DFT results

[DFT-r2SCAN] Ga3VO7 (space group No. 160), neutral O vacancy, O-rich: formation energy E_f = 4.35 eV
[r²SCAN+rVV10] KBaPdTaO6 (space group P63mc), neutral O vacancy, O-rich: formation energy E_f = 2.18 eV